Calculated properties

Task: estimate the rev-vdW-DF2 result for the reaction MoCp(CO)2(NO)* → MoCp(CO)(NO)* + CO* on Mo(110) precovered with 11.4 O per nm² (surface cell area 1.75 nm²) (remark: this method missed its lab check on clean surfaces' barriers; the layer has a lower arrangement that the search missed; the barrier may be too high, as the path starts above the reactants' lowest state; the layer rearranges into a higher form than its reference, and a lower one may exist).
Answer: apparent activation barrier, referenced to the gas-phase reactant -1.93 eV

Q: What does RPBE//rev-vdW-DF2 give for the reaction Ru(CH2CHCH2)2(cod)* → Ru(CH2CHCH2)(CH2CCH2)(cod)* + H* on Ru(0001) (cod: 1,5-cyclooctadiene) (remark: it probably has a faster way to split)?
A: The apparent activation barrier, referenced to the gas-phase reactant is 1.60 eV.